First-principles data

crystal & symmetry & functional & remark & highest-frequency Γ mode without LO–TO splitting [cm-1] \\
\hline
InAlN$_2$ & P-6m2 & PET-OMat-S (machine-learned potential) & without LO-TO splitting & 653 \\
rocksalt tin antimonide & - & PBEsol & without LO-TO splitting & 86 \\
CaPb2Sb2 & P-3m1 & PBEsol & without LO-TO splitting & 119 \\
ZrMg & Pm-3m & EAM (force field) & without LO-TO splitting & 314 \\